Computed values

## MgZn3Se4 in I-42m
r²SCAN results
calculated band gap: 2.2 eV

## Li3Y7Ge2S8 in P1
HSEsol results
calculated band gap: 0.5 eV

## SrCa2Al2N4 in Pnna
r²SCAN results
calculated band gap: 2.6 eV

## BaTiN2 in Pbca
r2SCAN+rVV10 results
calculated band gap: 1.9 eV